First-principles data

r²SCAN run on VCo2B4 (Immm) finished: nearest neighbours (B–B) = 1.74 Å, nearest neighbours (Co–B) = 2.03 Å, nearest neighbours (V–B) = 2.27 Å
HSE run on Ba4Ir3O10 (Cmce) finished: theoretical band gap = 0.7 eV
r²SCAN run on Zr5SiBi3 (P6_3/mcm) finished: field gradient Vzz (Si) = 3.72 ×10²¹ V/m², field gradient's asymmetry (Si) = 0.00, field gradient Vzz (Bi) = -19.3 ×10²¹ V/m², field gradient's asymmetry (Bi) = 0.81, quadrupole coupling size (Bi) = 197 MHz, highest NQR line (Bi) = 31.0 MHz
r²SCAN run on Y3Ru2Ga (P4/mmm) finished: volume = 21 Å³ per atom